First-principles data

Calculations on RhSc6Te2(10-10) (space group No. 189) (Sc-terminated, with Te beneath) with r²SCAN yield an isotropic part of the surface stress tensor (positive for tension) of -0.6 N/m.
With r2SCAN+rVV10, we obtain for SiTe3(001) (space group No. 62) (terminated by 2 Te (out of SiTe3), with SiTe (out of SiTe3) and SiTe3 beneath) an isotropic part of the surface stress tensor (positive for tension) of -0.3 N/m.
With r²SCAN, we obtain for PtY4S2(100) (space group No. 63) (PtY4S2-terminated, with PtY4S2 beneath) an isotropic part of the surface stress tensor (positive for tension) of 1.1 N/m.
Calculations on C20H32CdN4O6S2(110) (space group No. 2) (OH2-terminated, with OH2 and CH beneath) with r2SCAN+rVV10 yield an isotropic part of the surface stress tensor (positive for tension) of 0.1 N/m.
Calculations on ZnSrSb2(410) (space group No. 62) (ZnSb-terminated, with Sr beneath) with r2SCAN+rVV10 yield an isotropic part of the surface stress tensor (positive for tension) of 0.6 N/m.
With r2SCAN+rVV10, we obtain for ZrHoSb(101) (space group No. 139) (terminated by half a plane of Zr, with Ho beneath) an isotropic part of the surface stress tensor (positive for tension) of 1.2 N/m.
With r²SCAN, we obtain for GaFe(11-20) (space group No. 166) (terminated by 2 Ga, with Fe2Ga2 beneath) an isotropic part of the surface stress tensor (positive for tension) of 2.7 N/m.
Calculations on low-temperature orthorhombic NiLa2O4(010) (O-terminated, with La beneath) with r2SCAN+U yield an isotropic part of the surface stress tensor (positive for tension) of 2.2 N/m.
With r²SCAN, we obtain for the (100) surface of BaPd2Sb2 (space group P4/nmm) (ending in BaPd2Sb2 over BaPd2Sb2) an isotropic part of the surface stress tensor (positive for tension) of 1.6 N/m.
Calculations on the (112) surface of MgZnS2 (space group P-4m2) (ending in MgZnS2 over MgZnS2) with r²SCAN yield an isotropic part of the surface stress tensor (positive for tension) of 0.1 N/m.
Calculations on the (100) surface of CoNi3Si4 (space group P21/m) (ending in half a plane of Ni over Si) with r²SCAN yield an isotropic part of the surface stress tensor (positive for tension) of 2.0 N/m.
With r²SCAN, we obtain for Mo2MgSi2(001) (space group No. 127) (terminated by half a plane of MgSi2, with 2 Mo beneath) an isotropic part of the surface stress tensor (positive for tension) of 1.9 N/m.
Calculations on InHg2AgSe4(001) (space group No. 121) (terminated by half a plane of Hg, with 2 Se beneath) with r2SCAN+rVV10 yield an isotropic part of the surface stress tensor (positive for tension) of 0.3 N/m.
Calculations on beta-osmium tetraphosphide(11-2) (terminated by 2 P, with 3 P beneath) with r²SCAN yield an isotropic part of the surface stress tensor (positive for tension) of 0.8 N/m.
With r²SCAN, we obtain for FeCu2SiS4(110) (space group No. 31) (FeS-terminated, with CuS beneath) an isotropic part of the surface stress tensor (positive for tension) of -0.2 N/m.
Calculations on the (10-17) surface of YScN2 (space group R-3m) (ending in half a plane of Y over N) with r²SCAN yield an isotropic part of the surface stress tensor (positive for tension) of 1.3 N/m.